Computed values

When the Nᵢ (q = 0) defect in niobium carbide (NbC) (I4/mmm) (biaxially strained by +1.6% in the (001) plane, cell of 32 atoms) is calculated with GGA-PBE, the DOS within ~0.4 eV of E_F is 0.338 states/eV per atom. We ran r²SCAN on TiTaNbC₃ (P3m1) and found that its DOS within ~0.4 eV of E_F is 0.305 states/eV per atom. When the V_{Pt} (q = 0) defect in Pt₂Al₃ (P3̄m1) (calculated in a cell of 45 atoms) is calculated with r2SCAN+D3(BJ), the DOS within ~0.4 eV of E_F is 0.194 states/eV per atom. When the Fe_{Cu} defect in NiCuAl₂ (Cm) (x_Fe = 11.1%) is calculated with r²SCAN, the DOS within ~0.4 eV of E_F is 0.271 states/eV per atom, the electron spin polarization in an energy window around E_F is -8.95 %, the total spin magnetic moment of the cell is 1.704 μ_B and the max. atomic spin moment m_s is 1.799 μ_B. We ran LDA on the N_{O} defect (site 3 of 3) in RuIr₃O₈ (C2/m) (x_N = 6.25%) and found that its DOS within ~0.4 eV of E_F is 0.441 states/eV per atom. We ran r²SCAN on the N_{O} defect (next to 2 Ru and 1 W) in WRuO₄ (P4̄2₁m) (on 1 of 16 sublattice sites) and found that its DOS within ~0.4 eV of E_F is 0.224 states/eV per atom. When the Br_{Se} defect (site 2 of 4) in ordered NbW₀.₅Mo₀.₅Se₄ (Pmm2) (on 1 of 16 sublattice sites) is calculated with GFN1-xTB (tight binding), the DOS within ~0.4 eV of E_F is 0.473 states/eV per atom. When the V_{Sr} (q = 0) defect in SrAuSi₃ (I4mm) (calculated in a cell of 25 atoms) is calculated with GGA-PBEsol, the DOS within ~0.4 eV of E_F is 0.331 states/eV per atom. When the Sb_{Sn} defect (site 2 of 2) in VSn₂ (Fddd) (x_Sb = 12.5%) is calculated with AM05, the DOS within ~0.4 eV of E_F is 0.685 states/eV per atom. When HfVN₂ (P6̄m2) is calculated with AM05, the DOS within ~0.4 eV of E_F is 0.622 states/eV per atom. When a neutral N interstitial in PdGa5 (I4/mcm) (24-atom cell) is calculated with GGA-PBE (remark: doubtful), the DOS within ~0.4 eV of E_F is 0.260 states/eV per atom. When the B_{C} defect in Si₇C (P1̄) (on 1 of 4 sublattice sites) is calculated with WC, the DOS within ~0.4 eV of E_F is 0.112 states/eV per atom. When the Zr_{Hf} defect in Hf₂CN (R3̄m) (on 1 of 14 sublattice sites) is calculated with r²SCAN, the DOS within ~0.4 eV of E_F is 0.206 states/eV per atom. We ran r²SCAN on MgCu2-type SrAl2 (Fd-3m) (remark: doubtful: the average over energy may be far from the value at the Fermi level itself, and can even change the other way) and found that its DOS within ~0.4 eV of E_F is 0.505 states/eV per atom. We ran GGA-PBEsol on the P_{Ge} defect in Si₄C₃Ge (Amm2) (on 1 of 4 sublattice sites) and found that its DOS within ~0.4 eV of E_F is 0.140 states/eV per atom. When the Ag_{Hg} defect in HgBa₂CuO₄ (P4/mmm) (on 1 of 4 sublattice sites) is calculated with LDA, the DOS within ~0.4 eV of E_F is 0.171 states/eV per atom. When a neutral S vacancy (site 1 of 7) in NbW3S7Se (Pm) (24-atom cell) is calculated with PBE+D3(BJ), the DOS within ~0.4 eV of E_F is 0.255 states/eV per atom. We ran GGA-PBE on F substituting for O in Zr4Pd2O (Fd-3m) (1 in 4) and found that its DOS within ~0.4 eV of E_F is 1.010 states/eV per atom. When N substituting for C in Zr2AlC MAX phase (P63/mmc) (1 in 8) is calculated with GGA-PBE, the DOS within ~0.4 eV of E_F is 0.376 states/eV per atom. When the Co_{Si} (q = 0) defect in orthorhombic dicobalt silicide (calculated in a cell of 24 atoms) is calculated with GGA-PBE, the DOS within ~0.4 eV of E_F is 0.950 states/eV per atom, the electron spin polarization in an energy window around E_F is -21.93 %, the total spin magnetic moment of the cell is 11.56 μ_B and the max. atomic spin moment m_s is 1.823 μ_B. When the Zr_{Hf} defect (next to 6 N) in Hf₂Ti₃CN₄ (R3m) (x_Zr = 16.7%) is calculated with GGA-PBE, the DOS within ~0.4 eV of E_F is 0.350 states/eV per atom. We ran GGA-PBE on Hf₃Rh₃Si₂Ge (P3) and found that its DOS within ~0.4 eV of E_F is 0.571 states/eV per atom. We ran revTPSS on La₂Zn₆PbSi₃ (P6̄m2) and found that its DOS within ~0.4 eV of E_F is 0.457 states/eV per atom. We ran r²SCAN on the Zr_{Sc} defect in NaCl-type scandium phosphide (x_Zr = 25%) and found that its DOS within ~0.4 eV of E_F is 0.202 states/eV per atom.